DFT results

Pd-doped Σ7 (321)[-111] symmetric tilt grain boundary in fcc Cu, substituting on the most compressed Cu site, one solute atom per 0.96 nm² by r2SCAN meta-GGA (remark: this method missed its lab check) → segregation energy from a substitutional site in bulk Cu (negative if bound) 0.23 eV